gas-phase protolysis ScCp3 + N2H4 → Sc(NH2NH)Cp2 + CpH by transition-state theory with Eckart tunneling on ωB97M-V//ωB97X-D3(BJ) (remark: this method missed its lab check on rates) => log10 of the per-collision reaction probability at 100 °C in the high-pressure limit -6.1, log10 of the per-collision reaction probability at 200 °C in the high-pressure limit -6.0, log10 of the per-collision reaction probability at 300 °C in the high-pressure limit -6.0, log10 of the per-collision reaction probability at 400 °C in the high-pressure limit -5.9
diamond (C), complex of Sn on a lattice site and Be on a lattice site, charge-state-specific ground-state geometry by r2SCAN (remark: one charge would lose its carrier to a band) => (1−/0) defect level above the top of the valence band 4.37 eV, pressure derivative of the (0/-1) level position above the valence-band maximum 13 meV/GPa, pressure coefficient of EC − ε(0/-1) -8 meV/GPa
the reaction ZrCl4(g) + 4 SiH4(g) → ZrSi2(s) + 2 SiCl2(g) + 8 H2(g) by RPBE//rev-vdW-DF2 (remark: this method missed its lab check, putting depositions too far uphill) => ΔE_rxn (electronic) 3.44 eV, thermodynamic driving force as ΔG of reaction at 200 °C, each gas at 1 bar 0.42 eV, thermodynamic driving force as ΔG of reaction at 300 °C, each gas at 1 bar -0.15 eV, thermodynamic driving force as ΔG of reaction at 400 °C, each gas at 1 bar -0.73 eV
non-crystalline In-Zn oxide of metal composition In:Zn = 1:1, O atom (bonded to 2 In and 2 Zn; 3.72 Å from the defect) at an O vacancy with one H 2.0 Å away (charge -1; as H on metal; the missing O was bonded to 3 In and 1 Zn; the metals nearest to the vacant site are Zn at 1.5 Å, In at 2.0 Å, In at 2.3 Å, In at 2.8 Å and In at 3.0 Å) by r2SCAN (remark: not checked against measurements; a learned potential made the glass; it may ionize in a larger cell; metals trap two of the electrons, and in HSE06 such forms are almost never as stable as charge +1; without the cell's charged background, about 0.2 eV higher per unit of positive charge; with the core hole its sign may differ) => initial-state oxygen 1s core-electron binding energy minus its mean value in the film without defects 0.21 eV, defect-induced initial-state shift in the O 1s binding energy of the same atom -0.13 eV
F-terminated wurtzite ZnO(10-10) with 11.9 F/nm², ligand transfer F* + SiHCl3 → Cl* + SiHFCl2, which hands Cl to a top Zn atom (originally bonded to 4 F and 1 O), cell area 1.34 nm² by ωB97M-V//r2SCAN+rVV10 (remark: not checked against measurements; the ligand ends on another atom; the surface is metastable, as it has a lower form) => ΔEr from isolated reactants to desorbed products -1.07 eV
Y/Al co-doped BaTiO3 perovskite (2 Y replacing Ba and 2 Al replacing Ti per 8 f.u.), one SQS model, zero stress, Cm phase, pseudocubic setting a ≤ b ≤ c, monodomain state at 0 K, mechanically clamped by r2SCAN+rVV10 with PBEsol's Born charges and ε∞ (remark: this method missed its lab check; the cell is polar, so this may be a frozen ferroelectric's response) => mean static dielectric constant ε0 76.7, static dielectric tensor component εaa 93.6, b-axis static dielectric constant 93.6, static k value in the c direction 42.9
non-crystalline In-Zn oxide of metal composition In:Zn = 1:5, Zn atom (bonded to 4 O; 3.85 Å from the defect) at an O vacancy holding one H (charge +1; as H on metal; the missing O was bonded to 2 In and 2 Zn; nearest metals Zn at 2.0 Å, Zn at 2.0 Å, In at 2.2 Å, In at 2.9 Å and Zn at 3.2 Å) by HSE06 on r2SCAN geometries (remark: such values missed their lab check; a learned potential made the glass) => zinc-67 quadrupolar coupling C_Q 16.0 MHz
theta-Al2O3, complex of H in an interstitial position and a F-for-O substitution, charge -1, spin 1/2, on the O site with 3 Al at a mean 1.83 Å, about C1 symmetry, nucleus: F with 3 Al at 1.88 to 2.02 Å and 1 H at 2.05 Å, part of the defect, 1.93 Å from the atom with the most spin by HSE06 (remark: this charge is never the stable one) => spin density integrated over the atom's Voronoi cell 0.066 electrons, integrated s spin density inside the atomic PAW sphere 0.008 electrons, p-projected spin magnetization within the atom's PAW sphere 0.018 electrons
Cl adatom on the Al-terminated NiAl(100) surface, Cl coverage 1.5 atoms/nm², lowest-energy site by rev-vdW-DF2 => signed vertical distance of Cl above the clean slab's top atoms 2.33 Å, Cl–Al nearest-neighbour distance 2.18 Å, partial charge on Cl from Bader analysis -0.84 e
clean Si(001)-2×1, with its top layer of As, neutral Te atom on Si's site, 2.36 nm² cell by RPBE//r2SCAN+rVV10 (remark: r2SCAN+rVV10 missed its lab check) => segregation energy from layer 9 to layer 2, negative if favorable -0.86 eV, segregation energy to the 3rd atomic layer from the 9th, between the dimer rows (negative = energetically favored) -0.14 eV, E_seg, 9th → 4th layer, under a dimer row (negative if favorable) 0.37 eV, E_seg(9→6), negative = favourable -0.01 eV
Zr in P6_3/mmc, hexagonal, stretched along [2-1-10], otherwise unconstrained by r2SCAN => smallest zirconium–zirconium separation at maximum stress between atoms that were neighbours at zero strain 3.16 Å, length of the longest original Zr–Zr bond at the stress maximum 3.42 Å
the reaction Si(CH3)(N(C(CH3)(NCH3))(CH3))* → SiN(C(CH3)(NCH3))(CH3)* + CH3* on Ni(111) by RPBE//rev-vdW-DF2 (remark: not checked against measurements) => reaction energy with each species adsorbed separately 0.21 eV
non-crystalline Ga-Zn oxide of metal composition Ga:Zn = 1:1, O atom (bonded to 1 Ga and 3 Zn; 3.44 Å from the defect) at an O vacancy (charge 0; the missing O was bonded to 2 Ga and 1 Zn; nearest metals Ga at 1.4 Å, Zn at 1.9 Å, Ga at 2.0 Å, Ga at 3.3 Å and Ga at 3.4 Å) by HSE06 on r2SCAN geometries (remark: such values missed their lab check; a learned potential made the glass) => C_Q(¹⁷O) 2.24 MHz
Ta in Im-3m, cubic, freestanding nanowire (growth direction [100], diameter 2.04 nm), 60 atoms per unit cell by r2SCAN (remark: this method missed its lab check on elements' work functions) => work function Φ 4.13 eV
gaseous Ge(OEt)2, name: diethoxogermanium by binary-encounter-Bethe (BEB) theory on G0W0 levels//ωB97X-D3(BJ) (remark: not checked against measurements) => incident electron energy at maximum ionization cross section 76 eV
non-crystalline In-Ga oxide of metal composition In:Ga = 1:5, 20 non-hydroxyl O atoms (those within 4 Å of the defect) at an O vacancy holding two H (charge +2; as one H on metal and a hydroxyl; the missing O was bonded to 1 In and 2 Ga; nearest metals Ga at 1.8 Å, Ga at 1.9 Å, In at 2.5 Å, Ga at 3.2 Å and Ga at 3.6 Å) by r2SCAN (remark: not checked against measurements; a learned potential made the glass; without the cell's charged background, about 0.2 eV higher per unit of positive charge) => average initial-state O 1s core-level binding energy shift relative to the same atoms in the defect-free structure 0.30 eV
4H-SiC, Nb-for-Si substitution, 4H, site Si_k, charge 0, 2S = 1, n_def = 1 × 10²⁰ cm⁻³, directional avg. by r2SCAN + T-matrix and Boltzmann transport (remark: this method missed its lab check; leaves out scattering by the defect's spin or reorientation; rough, as its electronic state depends on the k-points; the force constants are rough) => phonon thermal conductivity degradation (T = 300 K) 64 %, thermal resistivity increment ΔW (300 K) 4.2 m K/kW
interphase-boundary diffusion of Ag along coincidence-matched Rh(111)/Al-terminated α-Al2O3(0001), 3:1 heterointerface supercell, azimuthal angle 30°, misfit strain of -2.2% and -2.2% accommodated in Al2O3 by RPBE (remark: the same calculation in r2SCAN missed its lab check; an idealized interface; the cell's two interfaces act on each other across the thin layer) => segregation energy relative to the most stable site in bulk Rh (negative = favourable) -0.39 eV
initially clean Mo(211) after adsorption of 8.3 Br atoms per nm², reaction 1/2 Br2(g) → Br(surface), cell area 0.97 nm² by RPBE//r2SCAN+rVV10 (remark: r2SCAN+rVV10 missed its lab check; r2SCAN+rVV10's magnetism here may be an artefact) => coverage-averaged reaction energy, 0 → this coverage -2.11 eV, mean reaction energy between 6.2 nm⁻² and this coverage -1.46 eV
diffusion of the Si vacancy along the coincidence interface of tetragonal MoSi2(110) with N-terminated wurtzite AlN(000-1), matched at 4:9 surface cells, rotated by 0.1°, AlN strained by -2.8% and -3.1% by r2SCAN (remark: this method missed its lab check; an idealized interface) => migration barrier in the easiest direction minus the bulk's, plus the segregation energy -0.38 eV
α-quartz SiO2, complex of Li in an interstitial position and a Mg-for-Si substitution, charge-state-specific ground-state geometry by HSE06 (remark: the spin is unsure; the supercell may bias an open shell's anisotropy; not checked against measurements) => hydrostatic strain-induced shift in formation energy for charge state q = +1 at ΔV/V = -1.5%, with EF at the valence band maximum 63 meV, hydrostatic strain-induced shift in formation energy for charge state q = +1 at ΔV/V = +1.5%, with EF at the valence band maximum -58 meV, strain-induced shift in formation energy under -2% in-plane biaxial strain on (001), q = +1, EF = E_VBM 161 meV, strain-induced shift in formation energy under +2% in-plane biaxial strain on (001), q = +1, EF = E_VBM -185 meV, ΔE_form (-1% strain, uniaxial stress ∥ [100], q = +1, EF at VBM, most stable orientation) -2 meV, ΔE_form (+1% strain, uniaxial stress ∥ [100], q = +1, EF at VBM, most stable orientation) -57 meV
non-crystalline Ga-Zn oxide of metal composition Ga:Zn = 5:1, Ga atom (bonded to 5 O; 3.34 Å from the defect) at an O vacancy (charge +2; the missing O was bonded to 2 Ga and 1 Zn; nearest metals Zn at 2.2 Å, Ga at 2.4 Å, Ga at 2.9 Å, Zn at 3.3 Å and Ga at 3.3 Å) by LAK on r2SCAN geometries (remark: such values missed their lab check; a learned potential made the glass; includes a lasting rearrangement of the glass) => NQCC C_Q for Ga-71 -7.4 MHz
a single Hf adatom on W(211) by transition-state theory on r2SCAN+rVV10 with PBEsol's prefactor (remark: this method missed its lab check on barriers; the program warned about an electronic state; the slab's magnetism may be an artefact; the prefactor is assumed, and may be tenfold off) => kex per path, adatom ↔ surface atom (T = 25 °C) 5e-28 s⁻¹, kex per path, adatom ↔ surface atom (T = 100 °C) 4.5e-20 s⁻¹, kex per path, adatom ↔ surface atom (T = 250 °C) 5.3e-11 s⁻¹, kex per path, adatom ↔ surface atom (T = 400 °C) 5.6e-06 s⁻¹
m-ZrO2, complex of a Mg-for-Zr substitution and a Ge-for-Zr substitution, charge -1, spin 1/2, about C1 symmetry, nucleus: Zr with 7 O at 2.05 to 2.31 Å, 3.64 Å from the atom with the most spin by DD-PBE0 on HSE06 geometries (remark: this charge is never the stable one; the isotropic part lacks core polarization) => ⁹¹Zr anisotropic hyperfine coupling constant b (A∥ = a + 2b) -1.06 MHz